First-principles data

crystal; case; method; remark; energy change of the overall reaction per etched atom [eV]
β-Ga2O3(010) slab with a fluorinated surface holding 11.6 F per nm²; reaction Ga* + 3 F* + 3 Htfac(g) → Ga vacancy + Ga(tfac)3(g) + 3 HF(g) (tfac = trifluoroacetylacetonate) at a top Ga atom (originally bonded to 3 F and 2 O), 1.37 nm² slab cell; RPBE//r2SCAN+rVV10; "r2SCAN+rVV10 missed its lab check on which materials etch; the surface is metastable, as it has a lower form"; 2.03
β-ZrF4 (-111) facet; reaction Zr* + 4 F* + SiH4(g) → Zr vacancy + ZrHF3(g) + SiH3F(g) at a top Zr atom (originally bonded to 6 F), 1.80 nm² slab cell; r2SCAN+rVV10; this method missed its lab check on which materials etch; 3.84
alpha-AlF3 (01-12), 6-fold coordinated site; reaction Al* + 3 F* + 2 HCOOH(g) → Al vacancy + AlF(HCOO)2(g) + 2 HF(g) at a top Al atom (originally bonded to 6 F), 1.92 nm² slab cell; r2SCAN+rVV10; this method missed its lab check on which materials etch; 5.52
fluorinated m-HfO2(-111) with 18.3 F/nm²; "reaction Hf* + 4 F* + 2 iPrOH(g) → Hf vacancy + HfF2(OiPr)2(g) + 2 HF(g) at a top Hf atom (originally bonded to 6 F; already out on the surface, 6.3 Å from its lattice site), with surface reconstruction, 1.31 nm² surface cell"; ωB97M-V//r2SCAN+rVV10; "r2SCAN+rVV10 missed its lab check on which materials etch; the surface has many rebuilt forms, and lower ones may exist; the surface is metastable, as it has a lower form"; 3.27